Calculated properties

Crystal, Symmetry, Theory, Result
NaBiGeS₃, "P2₁/m, #11", r2SCAN + SOC, spin splitting of the valence band 0.00 meV; spin-splitting coefficient α_VB 0.00 eV Å; spin splitting Δ_CB 0.00 meV; linear spin-splitting coefficient of the conduction band 0.00 eV Å
CuP₄Se₄I, "Cmce, #64", r2SCAN+rVV10, electric field gradient V_zz at Cu -1.87 ×10²¹ V/m²; copper electric field gradient (EFG) asymmetry parameter 0.29; magnitude of the Cu quadrupole coupling constant 9.92 MHz; max. NQR freq. (Cu) 5.03 MHz; electric field gradient V_zz at I -30.7 ×10²¹ V/m²; iodine electric field gradient (EFG) asymmetry parameter 0.89
GaTa₂V₂Se₈, "Imm2, #44", DFT (r2SCAN), site-averaged V spin moment (incl. induced contributions) 2.46 μB
Ca₃Ir₂C, "C2/c, #15", DFT (r2SCAN), "CIELAB lightness 71; CIELAB a* (+ red, − green) 1; colour coordinate b* 4; chroma in the CIE L*a*b* colour space 4"
Mo2CoPt8, C2/m, DFT (r2SCAN), spontaneous magnetization 0.16 T; DOS spin polarization at E_F -1 %
NO3Br, P212121, r2SCAN+rVV10, average volume per atom 15.2 Å3/atom
Cu2GaBSe4, I-4, DFT (r2SCAN), second-order elastic constant C16 -1.0 GPa
CaPb2P2, P63/mmc, r2SCAN+rVV10, hole effective mass in the ab plane 0.52 m_e; hole effective mass along [001] 0.12 m_e
FrYPo₂, "P6₃/mmc, #194", r2SCAN shifted to the HSE06 gap + SOC, n_o(589 nm) 3.61; refractive index for 589 nm light polarised parallel to the c-axis 2.94
Y₅Se₇, "C2/m, #12", r2SCAN+rVV10, volume-specific absorption cross-section σ_abs/V of a small sphere in H₂O (400–700 nm) 1.9 μm²/μm³; volume-specific absorption cross-section σ_abs/V of a small sphere in H₂O (700–1350 nm) 7.1 μm²/μm³
SrSO₃, "Pnma, #62", DFT (r2SCAN), second-order elastic constant C11 102 GPa; second-order elastic constant C12 28.0 GPa; second-order elastic constant C13 28.8 GPa; second-order elastic constant C22 128 GPa; second-order elastic constant C23 47.6 GPa; second-order elastic constant C33 132 GPa
Ca₄MnO₅, "I4/m, #87", r2SCAN+U, "hydrostatic pressure coefficient of the energy gap -29.1 meV/GPa; calculated V(dE_g/dV) 3.58 eV; calculated logarithmic volume derivative of the minimum direct bandgap 3.60 eV; volume dependence of the magnetic moment, ∂ln m/∂ln V 0.04; bulk modulus of elasticity 123 GPa"